| compound | symmetry | system | theory | remark | result |
|---|---|---|---|---|---|
| Ta6AlGe | Pm-3 | neutral Ge-on-Ta antisite defect (GeTa), calculated in a cell of 32 atoms | r2SCAN | - | average displacement of first-nearest-neighbor atoms away from the defect site 0.042 Å; largest host-atom relaxation distance 0.133 Å |
| LaZnHfAs3 | P21/m | - | r2SCAN | - | mean density of states in a window of roughly ±0.4 eV centred on EF 0.113 states/eV per atom |
| HfTiCo2Cu2Al2 | P-4m2 | neutral Al-on-Cu antisite defect (AlCu), calculated in a cell of 32 atoms | PBEsol | - | mean density of states in a window of roughly ±0.4 eV centred on EF 0.664 states/eV per atom |
| ZrNb2VN4 | Pmm2 | - | OFR2 | - | mean density of states in a window of roughly ±0.4 eV centred on EF 0.405 states/eV per atom |
| ZrNb3Al2C2 | P3m1 | (11-20) facet, d_slab = 4.7 Å | r2SCAN+rVV10 | - | calculated energy gap 0.00 eV |
| Pd2NiAu | P4/mmm | - | PBEsol | - | magnetic moment 0.33 Bohr magnetons per atom |
| In10Sn4Bi | I4/m | neutral native Bi interstitial (Bi_i), calculated in a cell of 30 atoms | HSEsol | - | mean density of states in a window of roughly ±0.4 eV centred on EF 0.427 states/eV per atom |
| Ag3MnF7 | Cm | - | r2SCAN | - | magnetic moment 0.27 Bohr magnetons per atom |
| Ta5GaSi2 | I4/mcm | neutral vacant Ga site (VGa), 32-atom host supercell, chemical potentials taken from the elemental phases | HSE06 | doubtful: it includes the strain energy of another functional's geometry | defect formation energy 4.62 eV |
| Y4N2Te3 | C2/m | (010) surface, 4.0 Å film | AM05 | - | calculated minimum direct band gap 2.425 eV |
| double perovskite strontium aluminum niobate | - | Ir replacing Nb (IrNb), site fraction 1/4 | r2SCAN | - | cell parameter a 7.776 Å; average bond length at the dopant site (6 nearest neighbors) 1.972 Å; ΔV_atom/V_atom -0.522 % |
| NaNdSe2 | R-3m | (11-20) facet, d_slab = 4.2 Å | PBEsol+SOC | - | magnetic moment 0.74 Bohr magnetons per atom |
| Zr4IrGa | I422 | neutral vacant Zr site (VZr), calculated in a cell of 24 atoms | r2SCAN | - | average displacement of first-nearest-neighbor atoms away from the defect site -0.057 Å; largest host-atom relaxation distance 0.986 Å |
| CaMgIn | P4/nmm | (100) facet, d_slab = 8.9 Å | HISS | - | mean density of states in a window of roughly ±0.2 eV centred on EF 0.395 states/eV per atom |
| zero-dimensional perovskite tetracesium lead hexabromide | R-3c | Cu replacing Pb (CuPb), site fraction 1/4 | r2SCAN | - | substitution energy E_sub 2.49 eV |
| Y6Ga2Al | P-62m | (10-10) facet, d_slab = 20.2 Å | r2SCAN+SOC | - | E_vac − EF 2.80 eV |